r²SCAN with HSE06's shift predicts that a-Ta0.5Bi0.25Nb0.25O2.25 (remark: a learned potential made the glass) has a theoretical E_g (Tauc) of 4.14 eV and a n at 633 nm of 2.175.

r²SCAN predicts that amorphous Sn65In25Ga10 oxide (remark: a learned potential made the glass) has a total dielectric constant (electronic + ionic) of 14.8.

r²SCAN with HSE06's shift gives a-Si0.61Al0.39O1.8 (remark: a learned potential made the glass) a theoretical E_g (Tauc) of 6.43 eV and a n at 633 nm of 1.515.

r²SCAN+rVV10 gives amorphous Si oxynitride with 32% N (remark: a learned potential made the glass) a material density of 2.575 g/cm^3, an elastic modulus (E) of 124 GPa, an avg. CN of cations of 4.00, a mean bond length of 1.670 angstrom and a formation energy of -2.24 eV per atom.

r²SCAN+rVV10 predicts that amorphous Ge25In15Te33Se27 (remark: a learned potential made the glass) has a material density of 5.317 g/cm^3, an elastic modulus (E) of 26.1 GPa, a ⟨CN⟩ of 3.04, a mean bond length of 2.654 angstrom and a formation energy of -0.198 eV per atom.

r²SCAN+rVV10 predicts that a-Zn0.67W0.2In0.13O1.47 (remark: a learned potential made the glass) has a material density of 6.319 g/cm^3, an elastic modulus (E) of 79.7 GPa, an avg. CN of cations of 4.63, a mean bond length of 1.983 angstrom and a formation energy of -1.82 eV per atom.

r²SCAN+rVV10 predicts that amorphous Ge26Se41S33 (remark: a learned potential made the glass) has a material density of 3.454 g/cm^3, an elastic modulus (E) of 12.3 GPa, a ⟨CN⟩ of 2.52, a mean bond length of 2.301 angstrom and a formation energy of -0.175 eV per atom.

r²SCAN predicts that Ni0.5B0.29W0.21 metallic glass (remark: a learned potential made the glass) has a material density of 11.43 g/cm^3, a ⟨CN⟩ of 11.7, a mean bond length of 2.429 angstrom and a formation energy of -0.0492 eV per atom.

r²SCAN predicts that a-Si0.61B0.27Ge0.12O1.86 (remark: a learned potential made the glass) has a total dielectric constant (electronic + ionic) of 3.97.

r²SCAN+rVV10 gives a-S0.38Ge0.35Te0.27 (remark: a learned potential made the glass) a material density of 4.059 g/cm^3, an elastic modulus (E) of 21.4 GPa, a ⟨CN⟩ of 2.69, a mean bond length of 2.410 angstrom and a formation energy of -0.139 eV per atom.

r²SCAN+rVV10 gives a-Si0.87B0.13Ox (remark: a learned potential made the glass) a material density of 2.155 g/cm^3, an elastic modulus (E) of 61.1 GPa, an avg. CN of cations of 3.86, a mean bond length of 1.595 angstrom and a formation energy of -2.92 eV per atom.

r²SCAN gives a-Sn0.52Ge0.28W0.2O2.2 (remark: a learned potential made the glass) a total dielectric constant (electronic + ionic) of 12.1.

r²SCAN with HSE06's shift predicts that a-Si0.79Al0.13B0.08Ox (remark: a learned potential made the glass) has a theoretical E_g (Tauc) of 7.23 eV and a n at 633 nm of 1.474.

r²SCAN predicts that amorphous Si58Al33Ti9 oxide (remark: a learned potential made the glass) has a total dielectric constant (electronic + ionic) of 5.49.

r²SCAN+rVV10 predicts that a-ZnInOx (Zn:In = 69:31) (remark: a learned potential made the glass) has a material density of 6.098 g/cm^3, an elastic modulus (E) of 97.6 GPa, an avg. CN of cations of 4.56, a mean bond length of 2.049 angstrom and a formation energy of -1.61 eV per atom.

r²SCAN with HSE06's shift predicts that a-Se0.56Sb0.34Ge0.05S0.05 (remark: a learned potential made the glass; this method failed a lab check: Tauc gap, between like materials) has a theoretical E_g (Tauc) of 1.53 eV.